{"compound": "Fe₂GdSi₂", "space_group": "I4/mmm", "method": "r²SCAN+rVV10", "heat of formation [eV atom⁻¹]": -0.6}
{"compound": "TaLuO₄", "space_group": "P2₁2₁2", "method": "r2SCAN", "net spin moment [μB per atom]": 0.0}
{"compound": "TaSr₂TlO₆", "space_group": "C2/m", "method": "r²SCANh", "heat of formation [eV atom⁻¹]": -2.7}
{"compound": "LiCaAg2P2", "space_group": "P-3m1", "method": "r2SCAN", "volume [A^3/atom]": 18}